formula; space group; system; functional; remark; result; expt.
RbNbO3; P4/mbm; -; r2SCAN+rVV10; -; "mass density 5.56 g/cm3; cohesive energy 5.99 eV atom⁻¹"; -
LiCoGe; P6_3/mmc; -; r2SCAN; -; formation energy -0.10 eV atom⁻¹; -
Lu3NiAl5; P-62m; -; r2SCAN; -; net magnetic moment μ 0.00 μB/atom; -
BaIrSbF; P4/mmm; -; r2SCAN; -; bulk elastic modulus 71 GPa; -
Li7BiO6; R3; -; r2SCAN; -; cell volume per atom 9.8 Å^3/atom; -
KFeCl4; Ama2; -; PBE; -; formation energy -1.28 eV atom⁻¹; -
Ba2YCuS4; C2/m; -; r2SCAN; -; formation energy -2.03 eV atom⁻¹; -
BaAg2SnS4; I222; -; HSEsol; -; formation energy -0.90 eV atom⁻¹; -
ScMn3Fe3P4; P-6m2; -; r2SCAN; the magnetic order is undecided; "largest site-resolved magnetic moment 2.81 μB; net magnetization 1.03 T; magnitude of the spin polarization at the Fermi level 51 %; magnetic energy difference ΔE = E_other − EFM (lowest-energy other order) 2.9 meV per magnetic atom"; -
TiBr3; P6_3/mcm; -; r2SCAN+rVV10; -; formation energy -1.34 eV atom⁻¹; TiBr3 (BiI3 type, R-3): formation enthalpy = -553 kJ/mol
NaTa(BO3)2; R-3; -; HSE06; -; "calculated smallest direct band-gap energy Eg,dir 6.05 eV; mass density 4.78 g/cm3; decomposition energy ΔEd (compound minus competing phases) 21 meV atom⁻¹"; -
AlO(OH); Pmn2_1; -; HSE06+D3; -; formation energy -2.43 eV atom⁻¹; AlO(OH) (γ, boehmite, Cmcm): formation enthalpy = -236.09 kcal/mol (298 K)
CdInBr3; Pnma; -; r2SCAN+rVV10; -; net magnetic moment μ 0.00 μB/atom; -
Cu2AlBS4; Pmn2_1; -; PBE; -; cell volume per atom 16.4 Å^3/atom; -
VNiP; Pnma; -; PBE; -; "mass density 6.65 g/cm3; decomposition energy ΔEd (compound minus competing phases) -48 meV atom⁻¹; cohesive energy 5.32 eV atom⁻¹; N(EF) 0.51 per eV per atom"; -
Zr3Ir3BiSb2; P3m1; -; r2SCAN+D4; -; formation energy -1.00 eV atom⁻¹; -
Al2CrSe2S2; C2/m; -; r2SCAN+rVV10; -; net magnetic moment μ 0.00 μB/atom; -
Zr3Os; I222; -; r2SCAN; -; cell volume per atom 20.8 Å^3/atom; -
NiNbN2; C2/m; -; r2SCAN+rVV10; -; formation energy -0.57 eV atom⁻¹; -
Cs2Ra2V3F12; R-3; -; r2SCAN+rVV10; the magnetic order is undecided; net magnetic moment μ 0.16 μB/atom; -
Y6NiAl2; Immm; (100) face; PET-MAD; -; "MLIP molecular adsorption energy of H2 (MLIP-relaxed structures) -0.23 eV; dissociative adsorption energy of H2 with fragments on neighboring sites, relaxed and evaluated with a machine-learned potential -1.30 eV"; -
Ti2AgN; P63/mmc; -; r2SCAN; -; formation energy -1.02 eV atom⁻¹; -
BiNiReO6; P312; -; r2SCAN+U; -; formation energy -1.56 eV atom⁻¹; -
CuReO4; P6_3; -; r2SCAN; -; calculated smallest direct band-gap energy Eg,dir 1.94 eV; -